First-principles data

| crystal | system | theory | remark | electron-impact ionization rate coefficient (Maxwellian electrons, kT = 2 eV) [m³/s] | electron-impact ionization rate coefficient (Maxwellian electrons, kT = 3 eV) [m³/s] | electron-impact ionization rate coefficient (Maxwellian electrons, kT = 5 eV) [m³/s] | electron-impact ionization rate coefficient (Maxwellian electrons, kT = 10 eV) [m³/s] |
|---|---|---|---|---|---|---|---|
| gaseous SnEtCl2 | name: dichloro(ethyl)tin | binary-encounter-Bethe (BEB) theory on G0W0 levels//ωB97X-D3(BJ) | not checked against measurements | 4.7e-16 | 3.9e-15 | 2.5e-14 | 1.3e-13 |